DFT results

At the r2SCAN level, an O atom (bonded to 1 In and 2 Ga; 3.30 Å from the defect) at an O vacancy with two H 3.9 and 4.1 Å away (charge 0; as two H on metals; the missing O was bonded to 3 Ga; the metals nearest to the vacant site are Ga at 2.1 Å, Ga at 2.1 Å, Ga at 2.8 Å, Ga at 2.9 Å and Ga at 2.9 Å) in amorphous indium-gallium oxide (1:5 In:Ga) (remark: such values missed their lab check; a learned potential made the glass; includes a lasting rearrangement of the glass) shows a ¹⁷O C_Q of 5.09 MHz and an EFG asymmetry parameter η of 0.52. According to HSE06 on r2SCAN geometries, an O atom (bonded to 1 In and 3 Ga; to 3 Ga without the defect; 2.70 Å from the defect) at an O vacancy holding one H (charge -1; as H on metal; the missing O was bonded to 2 In and 2 Ga; nearest metals In at 1.6 Å, In at 2.1 Å, Ga at 2.2 Å, Ga at 2.3 Å and Zn at 3.4 Å) in amorphous multicomponent oxide with In, Ga and Zn cations in a mole ratio of 2:3:1 (remark: such values missed their lab check; a learned potential made the glass; metals trap two of the electrons, and in HSE06 such forms are almost never as stable as charge +1) has a ¹⁷O C_Q of 3.62 MHz. At the LAK on r2SCAN geometries level, an O atom (bonded to 4 Zn; 3.21 Å from the defect) at an O vacancy (charge 0; the missing O was bonded to 1 Ga and 3 Zn; nearest metals Ga at 1.6 Å, Zn at 1.7 Å, Zn at 2.6 Å, Zn at 2.8 Å and Ga at 3.2 Å) in amorphous gallium-zinc oxide (1:5 Ga:Zn) (remark: such values missed their lab check; a learned potential made the glass) shows a ¹⁷O C_Q of 4.70 MHz. At the LAK on r2SCAN geometries level, an O atom (bonded to 1 In, 1 Ga and 2 Zn; 3.13 Å from the defect) at an O vacancy (charge 0; the missing O was bonded to 2 In and 1 Ga; nearest metals In at 1.4 Å, In at 2.3 Å, Ga at 2.4 Å, In at 3.1 Å and Zn at 3.2 Å) in amorphous InGaZnO4 generated with a cooling rate of 3 K/ps (remark: such values missed their lab check; a learned potential made the glass) shows a ¹⁷O C_Q of 4.53 MHz. At the HSE06 on r2SCAN geometries level, an O atom (bonded to 2 In and 2 Zn; 3.69 Å from the defect) at an O vacancy (charge 0; the missing O was bonded to 2 In and 2 Zn; nearest metals Zn at 1.6 Å, Zn at 1.7 Å, In at 2.0 Å, In at 2.3 Å and Ga at 3.3 Å) in amorphous multicomponent oxide with In, Ga and Zn cations in a mole ratio of 5:1:3 (remark: such values missed their lab check; a learned potential made the glass; the structure isn't a minimum in HSE06; the sign means little, as η is near 1) shows a ¹⁷O C_Q of -1.30 MHz. At the LAK on r2SCAN geometries level, an O atom (bonded to 3 Ga; 2.85 Å from the defect) at interstitial H (charge -1; as a hydroxyl; nearest metals Ga at 2.4 Å, Ga at 2.6 Å, Ga at 2.6 Å, Ga at 2.7 Å and Ga at 2.8 Å) in am-Ga2O3 (remark: such values missed their lab check; a learned potential made the glass; metals trap two of the electrons; includes a lasting rearrangement of the glass) shows a ¹⁷O C_Q of 4.84 MHz. According to r2SCAN, an O atom (bonded to 3 In and 1 Zn; 3.44 Å from the defect) at an O vacancy (charge +2; the missing O was bonded to 3 In and 1 Zn; nearest metals In at 2.5 Å, In at 2.6 Å, Zn at 2.7 Å, In at 2.9 Å and In at 3.4 Å) in amorphous multicomponent oxide with In, Ga and Zn cations in a mole ratio of 3:1:1 (remark: such values missed their lab check; a learned potential made the glass) has a ¹⁷O C_Q of 2.02 MHz and an EFG asymmetry parameter η of 0.70. According to r2SCAN, an O atom (of a hydroxyl; neighbours Zn at 1.94 Å (which has 4 O), Zn at 2.08 Å (4 O); H at 0.971 Å; 0.97 Å from the defect) at an O vacancy holding two H (charge +2; as one H on metal and a hydroxyl; the missing O was bonded to 4 In; nearest metals In at 2.2 Å, In at 2.2 Å, In at 2.5 Å, Zn at 3.0 Å and In at 3.1 Å) in amorphous multicomponent oxide with In, Ga and Zn cations in a mole ratio of 2:1:3 (remark: such values missed their lab check; a learned potential made the glass; includes a lasting rearrangement of the glass) has a ¹⁷O C_Q of -6.39 MHz and an EFG asymmetry parameter η of 0.26.